We ran r2SCAN+rVV10 on ZrICl2 (Amm2, no. 38) and found that its volume per atom is 31.6 Å³ per atom.
We ran r2SCAN+rVV10 on Cr2S3 (P-31c) and found that its formation energy from the elements is -1.06 eV per atom. Experiment gives Cr2S3 (phase not stated) a formation enthalpy of -110 kcal/mol (298 K).